First-principles data

According to HSE, Si on C's site near the interface of SiO2 on the polar faces of 4H-SiC (model 3) (0.5 Å into the 4H-SiC from interface 2, the C face, (000-1), of 4H-SiC against SiO2, at a site bonded to 4 Si) (remark: one site in one model) has a total spin magnetization in charge state +2 of 0.00 μ_B, a shortest bond length of the Si atom, to O, charge state +2 of 1.982 Å and an intrinsic atomic orbital charge, Si atom, q = +2 of 0.24 e. According to RPBE-D3(0) on r²SCAN+rVV10 geometries, a single Cl atom on free-standing monolayer 1H-WS2 with two S vacancies, one per face, as close together as possible (at the transition state for permeation) (remark: bonds of the sheet break open) has a net magnetic moment of 1 μ_B, a μ_anti,max (PAW sphere) of 0.24 μ_B and a largest magnitude among the atomic moments, PAW sphere of 0.47 μ_B. At the HSE level, interstitial hydrogen near the GeO2/Ge(111) heterointerface (site in a-GeO2 at 2.2 Å from interface no. 1, coordinated by 1 O in the +1 state and by 1 O in the -1 state) (remark: one site in one model; the H stays a proton, with its electrons on the stack's own atoms) shows a total spin magnetization in charge state 0 of 1 μ_B, a shortest bond length of the H atom, to O, charge state 0 of 0.993 Å, an intrinsic atomic orbital charge, H atom, q = 0 of 0.39 e and a largest Hirshfeld atomic magnetic moment, on Ge, in charge state 0 of 0.27 μ_B. At the HSE level, a V_O–S complex near the m-HfO2(001)/a-SiO2 interface (distance to interface 1 = 0.7 Å, in m-HfO2) (remark: one site in one model; the passivant doesn't stay bonded at the defect) shows a total spin magnetization in charge state +5 of 1 μ_B, a shortest bond length of the S atom, to O, charge state +5 of 1.502 Å, an intrinsic atomic orbital charge, S atom, q = +5 of 1.27 e and a largest Hirshfeld atomic magnetic moment, on S, in charge state +5 of 0.50 μ_B. According to HSE, In_Si near the a-SiO2/a-InGaZnO4 interface (2.1 Å from interface 2 in a-SiO2, coordinated by 4 O) (remark: one site in one model) has a total spin magnetization in charge state -1 of 0.00 μ_B, a shortest bond length of the In atom, to O, charge state -1 of 1.979 Å and an intrinsic atomic orbital charge, In atom, q = -1 of 1.32 e. At the HSE06+D3(BJ) level, an O dangling bond (backed by two Hf) with F in place of the O near the interface of amorphous HfO2 on monolayer MoS2 (1.2 Å into the a-HfO2 from interface 1) (remark: one site in one model) shows a total spin magnetization in charge state 0 of 0.00 μ_B, a shortest bond length of the F atom, to Hf, charge state 0 of 2.115 Å and an intrinsic atomic orbital charge, F atom, q = 0 of -0.52 e. According to HSE, an N vacancy with 2 F atoms added near the interface between SiO2 and the polar faces of Al0.25Ga0.75N (within Al0.25Ga0.75N at 1.3 Å from interface 1, formed by SiO2 and the metal-polar (0001) surface of Al0.25Ga0.75N) (remark: one site in one model; its depth differs with its charge) has a total spin magnetization in charge state -1 of 0.00 μ_B. At the HSE level, an O vacancy near the interface of Al2SiO5 on GaN(0001) (1.1 Å into the amorphous Al2SiO5 from interface 2, the N face, (000-1), of GaN against Al2SiO5, at a site bonded to 2 Al + 1 Si) (remark: one site in one model) shows a total spin magnetization in charge state 0 of 0.00 μ_B and a shortest Si-Al distance across the vacancy in charge state 0 of 2.66 Å.